Computed values

- HfZr3N2 (hafnium zirconium nitride) (Amm2): PBEsol (remark: without LO-TO splitting) maximum zone-center phonon frequency (no LO-TO splitting) 559 cm-1
- CaRu2C2 (I4/mmm): PET-OMat-S (machine-learned potential) (remark: without LO-TO splitting) maximum zone-center phonon frequency (no LO-TO splitting) 519 cm-1
- Ga2SiS (I-42d): PBEsol (remark: without LO-TO splitting) maximum zone-center phonon frequency (no LO-TO splitting) 402 cm-1
- Hg2Zn3Se4Te (Imm2): Stillinger-Weber (force field) (remark: without LO-TO splitting) maximum zone-center phonon frequency (no LO-TO splitting) 323 cm-1
- CsSnFBr2 (P2_1/m): PET-MAD-S 1.6 (machine-learned potential) (remark: without LO-TO splitting) maximum zone-center phonon frequency (no LO-TO splitting) 436 cm-1
- CoNi2Cu2 intermetallic (P-3m1): EAM (force field) (remark: without LO-TO splitting) maximum zone-center phonon frequency (no LO-TO splitting) 297 cm-1
- Ca3Ir2B (calcium iridium boride) (C2/c): MACE-MPA-0 (machine-learned potential) (remark: without LO-TO splitting) maximum zone-center phonon frequency (no LO-TO splitting) 768 cm-1
- NbNi2 intermetallic (I4/mmm): MACE-MPA-0 (machine-learned potential) (remark: without LO-TO splitting) maximum zone-center phonon frequency (no LO-TO splitting) 231 cm-1
- InGeS3 (C2/m): MACE-MPA-0+D3(BJ) (machine-learned potential) (remark: without LO-TO splitting) maximum zone-center phonon frequency (no LO-TO splitting) 369 cm-1
- Y3ScAg2 intermetallic (P4/mmm): PBEsol (remark: without LO-TO splitting) maximum zone-center phonon frequency (no LO-TO splitting) 176 cm-1
- RhNiCuGa intermetallic (F-43m): MACE-MPA-0 (machine-learned potential) (remark: without LO-TO splitting) maximum zone-center phonon frequency (no LO-TO splitting) 213 cm-1
- Mn3Fe4Co2Ni intermetallic (Pmmm): PET-OMat-S (machine-learned potential) (remark: without LO-TO splitting) maximum zone-center phonon frequency (no LO-TO splitting) 254 cm-1